DFT results

At the PBE0-D3(BJ) on r2SCAN+rVV10 geometries level, the reaction Si-O + HCl → Si-Cl + H-O of one molecule with one Si-O bond in Si$_2$N$_2$O glass (at one 1.63 Å bond picked for a low transition state, with the attacked Si bonded to 3 O and 1 N, and the leaving O to 2 Si at an angle of 122° to the bond) (remark: the same calculation in r2SCAN+rVV10 missed its lab check on reaction energies; a learned potential made the glass; the attacked bond doesn't fully break) shows a product-state energy with the free molecule plus empty glass as the zero of energy (negative = more stable) of -0.07 eV.
According to HSE06 on r2SCAN geometries, a Ga atom (bonded to 4 O; 3.25 Å from the defect) at an O vacancy (charge 0; the missing O was bonded to 2 In and 2 Zn; nearest metals Zn at 1.7 Å, In at 2.0 Å, Zn at 2.3 Å, In at 2.5 Å and In at 3.2 Å) in amorphous In-Ga-Zn oxide (In:Ga:Zn = 3:1:2) (remark: such values missed their lab check; a learned potential made the glass; it may ionize in a larger cell) has a NQCC C_Q for Ga-71 of 19.0 MHz.
According to r²SCAN, an O atom (bonded to 2 Ga and 1 Zn; 3.68 Å from the defect) at interstitial H (charge -1; as a hydroxyl; nearest metals Zn at 2.3 Å, Zn at 2.4 Å, Ga at 2.4 Å, Zn at 2.7 Å and Zn at 2.9 Å) in amorphous mixed oxide of indium, gallium and zinc in the atomic proportions 1:3:6 (remark: not checked against measurements; a learned potential made the glass; metals trap two of the electrons, and in HSE06 such forms are almost never as stable as charge +1; without the cell's charged background, about 0.2 eV higher per unit of positive charge; with the core hole its sign may differ) has an O 1s binding energy shift in the initial-state approximation, relative to the O mean in the pristine film of 0.29 eV and an O 1s binding energy shift without final-state effects, relative to the same atom in the absence of the defect of 0.31 eV.
At the rev-vdW-DF2//r2SCAN+rVV10 level, the reaction SiH(NMe2)3 → Si(NMe2)3* + H* (SiH(NMe2)3 = tris(dimethylamino)silane) at a full inhibitor layer of (dimethylamino)trimethylsilane (bound by SiMe3(NMe2) → SiC5H14N* + ½ H2; 1.9 per nm²), less one molecule per cell, on bare Ru(0001) (1.57 nm² cell) (remark: not checked against measurements) shows a reaction energy to the adsorbed products, relative to the separated reactants of -1.77 eV.
At the r²SCAN level, Al on Hf's site next to interstitial H in HfZrO4 in Pc (polar orthorhombic phase, Hf and Zr in alternate (001) planes, charge 0, C1 symmetry, atom: the defect's Al, with 6 O and 1 H as neighbours) shows an on-site force constant along the stiffest axis (all other atoms fixed) of 18.3 eV/Å², a middle eigenvalue of the on-site force-constant matrix with all other atoms held fixed of 14.0 eV/Å² and a smallest eigenvalue of the on-site force-constant matrix with all other atoms held fixed of 12.5 eV/Å².
At the r2SCAN on r2SCAN+rVV10 geometries level, reacted SiMe3(OMe) (split into C3H9OSi (on Al and O) and CH3 (on Al)) on clean α-Al$_2$O$_3$(0001) surface (coverage 0.73 per nm²) (remark: other products may be lower) shows a vacuum level with the adsorbate relative to that of the adsorbate-free surface of -0.34 eV.
According to HSE06 on r2SCAN geometries, an In atom (bonded to 5 O; 2.75 Å from the defect) at interstitial H (charge -1; as H on metal; nearest metals Ga at 1.5 Å, Ga at 2.1 Å, In at 2.8 Å, Ga at 2.8 Å and In at 2.9 Å) in In-Ga-O in the amorphous phase (In:Ga at. ratio 1:2) (remark: such values missed their lab check, which had only other elements; a learned potential made the glass; usually not the lowest form at this charge) has a ¹¹⁵In NMR quadrupolar coupling parameter C_Q of -141 MHz.
According to r²SCAN, HfO$_2$ (Pca2₁) ((101) film at -1% biaxial strain, uniform polarization reversal with oxygen crossing the cation planes, through Pbcm) (remark: the same calculation in r2SCAN+rVV10 missed its lab check; real films switch at far lower fields) has an E$_c$,int from the path's maximum slope, forward direction of 17.8 MV/cm and an intrinsic E$_c$ from the steepest slope of the path (backward) of 17.8 MV/cm.
At the HSE06 on r2SCAN geometries level, an O atom (neighbours Ga at 1.97 Å (which has 4 O), Ga at 1.99 Å (4 O), Ga at 2.02 Å (4 O), Zn at 2.20 Å (5 O); 2.43 Å from the defect) at an O vacancy (charge +2; the missing O was bonded to 1 Ga and 2 Zn; nearest metals Zn at 1.9 Å, Ga at 2.1 Å, Zn at 2.6 Å, Zn at 2.8 Å and Zn at 3.3 Å) in InGaZnO$_4$ in the amorphous phase (remark: such values missed their lab check; a learned potential made the glass; the sign means little, as η is near 1) shows a C_Q (e²qQ/h) of ¹⁷O of -3.23 MHz and an asymmetry parameter η of the electric field gradient tensor of 0.96.
At the r²SCAN level, the 12 non-hydroxyl O atoms (those within 4 Å of the defect) at interstitial H (charge +1; as a hydroxyl; nearest metals Zn at 2.4 Å, Zn at 2.4 Å, In at 2.7 Å, In at 3.4 Å and Ga at 3.5 Å) in amorphous mixed oxide of indium, gallium and zinc in the atomic proportions 2:2:1 (remark: not checked against measurements; a learned potential made the glass; without the cell's charged background, about 0.2 eV higher per unit of positive charge) shows a mean O 1s ΔBE (initial state, same atoms, defective minus defect-free) of 0.11 eV.
According to LAK on r2SCAN geometries, a Zn atom (bonded to 4 O; 3.98 Å from the defect) at interstitial H (charge +1; as a hydroxyl; nearest metals Zn at 2.5 Å, Zn at 2.6 Å, In at 2.7 Å, In at 3.0 Å and Zn at 3.3 Å) in amorphous In-Ga-Zn oxide (In:Ga:Zn = 5:1:6) (remark: such values missed their lab check; a learned potential made the glass) has a ⁶⁷Zn NMR quadrupolar coupling parameter C_Q of -18.7 MHz.
At the r²SCAN level, O-deficient, Sr-doped monoclinic ZrO$_2$ (P21/c), 9.38% of cation sites holding Sr and 4.69% of O sites empty for charge neutrality (stress-free, one quasi-random Zr29Sr3O61 cell) shows a mean static dielectric constant at fixed strain of 20.3, a lowest principal static κ at fixed strain of 17.5, an intermediate principal clamped static permittivity ε^S of 21.0 and a maximum principal static dielectric constant, strain-clamped of 22.3.
At the rev-vdW-DF2//r2SCAN+rVV10 level, the reaction O-H* + HfCpCl3 → O-HfCl3* + CpH (HfCpCl3 = trichloro(cyclopentadienyl)hafnium) on amorphous Ta$_2$O$_5$ film surface with an areal OH density of 4.7/nm² (1.27 nm² cell) (remark: r2SCAN+rVV10 missed its lab check on barriers; includes a surface proton's move; one patch of a glass that a learned potential made; other bonds change too; the slab has a lower form) shows an activation energy from the adsorbed state of 1.32 eV.
According to r²SCAN, an O vacancy in amorphous In-Zn oxide (In:Zn = 1:5) (150-atom sample no. 3) (remark: a learned potential made the glass; not checked against measurements; the RPA puts such levels lower in energy; corrected for the glass's own relaxation) has an E$_C$ − ε(+2/0) with each charge state at its lowest-energy site of -0.59 eV.
At the ωB97M-V//ωB97X-D3(BJ) level, dissociative electron attachment to gas-phase IF$_2$ yielding F⁻ and IF (remark: not checked against measurements) shows a thermochemical threshold E$_{th}$(0 K) of -1.28 eV.
At the HSE06 (partly with r2SCAN force constants) + T-matrix and Boltzmann transport level, Ta incorporated on the Si sublattice in β-silicon carbide (charge +1, no free-carrier scattering, 1e20 defects/cm³) (remark: the same calculation in r2SCAN missed its lab check on dopants that give free carriers; the defect's scattering is probably a little low; from a small supercell, whose images affect the defect strongly) shows a reduction in lattice thermal conductivity at 300 K of 69 % and a defect contribution to the thermal resistivity at 300 K of 4.1 m K/kW.